Calculated properties

Task: estimate the r²SCAN result for a Ga atom (neighbours O at 1.89, 1.93, 2.04 and 2.17 Å; H at 1.97 Å; nearest metal Ga at 2.72 Å; 1.76 Å from the defect) with the most spin in its sphere at an O vacancy holding one H (charge 0; as H on metal; the missing O was bonded to 2 Ga and 1 Zn; nearest metals Ga at 1.8 Å, Zn at 2.0 Å, Ga at 2.2 Å, Ga at 2.6 Å and Ga at 2.8 Å) in amorphous Ga-Zn oxide (Ga:Zn = 5:1) (remark: not checked against measurements; a learned potential made the glass; this method's Ga and In couplings were 30 to 70% too small in two measured radicals; the isotropic part lacks core polarization; this form is never the stable one in HSE06).
Answer: a_iso for ⁶⁹Ga 2002 MHz, ⁶⁹Ga hyperfine tensor principal component with the smallest absolute value 1960 MHz, principal ⁶⁹Ga hyperfine coupling constant of intermediate magnitude 1961 MHz and principal value of A(⁶⁹Ga) with the largest magnitude 2084 MHz

Task: estimate the r²SCAN result for a Ga atom (neighbours O at 1.82, 1.86, 1.86 and 1.96 Å; nearest metal In at 3.01 Å; 2.01 Å from the defect) at an O vacancy (charge +1; the missing O was bonded to 1 In, 1 Ga and 2 Zn; nearest metals In at 1.7 Å, Ga at 2.0 Å, Zn at 2.3 Å, Zn at 2.6 Å and Ga at 3.5 Å) in melt-quenched amorphous InGaZnO4 (quench rate 3 K/ps) (remark: not checked against measurements; a learned potential made the glass; this method's Ga and In couplings were 30 to 70% too small in two measured radicals; the isotropic part lacks core polarization; this form is never the stable one in HSE06).
Answer: a_iso for ⁶⁹Ga -29.1 MHz, ⁶⁹Ga hyperfine tensor principal component with the smallest absolute value -23.3 MHz, principal ⁶⁹Ga hyperfine coupling constant of intermediate magnitude -31.7 MHz and principal value of A(⁶⁹Ga) with the largest magnitude -32.2 MHz

Q: What does LAK on r²SCAN geometries give for a Ga atom (neighbours O at 1.77, 1.82, 1.87 and 1.88 Å; nearest metal Ga at 2.80 Å; 5.43 Å from the defect) at an O vacancy holding one H (charge 0; as H on metal; the missing O was bonded to 3 Ga; nearest metals Ga at 1.7 Å, Ga at 1.8 Å, Ga at 2.4 Å, Ga at 3.0 Å and Ga at 3.2 Å) in amorphous Ga2O3 (remark: not checked against measurements; a learned potential made the glass; the isotropic part lacks core polarization; this form is never the stable one in HSE06)?
A: The a_iso for ⁶⁹Ga is 27.3 MHz, the ⁶⁹Ga hyperfine tensor principal component with the smallest absolute value is 25.4 MHz, the principal ⁶⁹Ga hyperfine coupling constant of intermediate magnitude is 25.7 MHz and the principal value of A(⁶⁹Ga) with the largest magnitude is 30.8 MHz.

Task: estimate the HSE06 on r²SCAN geometries result for a Ga atom (neighbours O at 1.83, 1.90 and 1.90 Å; nearest metal Ga at 2.99 Å; 1.69 Å from the defect) with the most spin in its sphere at an O vacancy (charge +1; the missing O was bonded to 3 Ga; nearest metals Ga at 1.7 Å, Ga at 1.7 Å, Zn at 3.1 Å, Ga at 3.3 Å and Zn at 3.3 Å) in amorphous indium gallium zinc oxide with an atomic ratio of In:Ga:Zn = 1:3:2 (remark: not checked against measurements; a learned potential made the glass; this method's Ga and In couplings were 30 to 70% too small in two measured radicals; the isotropic part lacks core polarization; this form is never the stable one in HSE06).
Answer: a_iso for ⁶⁹Ga 1989 MHz, ⁶⁹Ga hyperfine tensor principal component with the smallest absolute value 1917 MHz, principal ⁶⁹Ga hyperfine coupling constant of intermediate magnitude 1919 MHz and principal value of A(⁶⁹Ga) with the largest magnitude 2131 MHz